Calculated properties

r2SCAN predicts that monoclinic Ga<sub>2</sub>Mg<sub>3</sub>Ba [C2/m] has a reflectance (450 nm) of 59 %, a reflectance (550 nm) of 56 %, a reflectance (633 nm) of 57 % and a reflectance (650 nm) of 57 %.